r²SCAN run on In1 Pt2 Y1 [P21/m] finished: mean atomic volume = 20.2 Å^3/atom